According to r2SCAN+rVV10, the ligand transfer F* + Ga(CH3)3 → CH3* + GaF(CH3)2, which hands CH3 to a top Hf atom (originally bonded to 5 F and 1 O) on amorphous HfO2 with 6.7 F per nm² (1.19 nm² cell) (remark: one patch of a glass that a learned potential made; the saddle may be that of another motion; the surface is metastable, as it has a lower form) has a Bader charge of the reacting Hf at the TS of 2.69 e, a Bader charge of the reacting F at the TS of -0.78 e, a Bader charge of the reacting Ga at the TS of 1.50 e and a Bader charge of the reacting C at the TS of -0.50 e.